Compound & Space group & System & Theory & E_ord (MLIP energies, cells relaxed with the MLIP and not DFT) [meV per atom] \\
\hline
Sr4Y4Mn2Fe3Zr3O24 & Cc, monoclinic & pair: Fe Mn & a learned potential, in random cells that it relaxed and DFT didn't & 0.0 \\
K2LiSb3O9 & Pnn2, orthorhombic & pair: K Li & a learned potential, in random cells that it relaxed and DFT didn't & 10 \\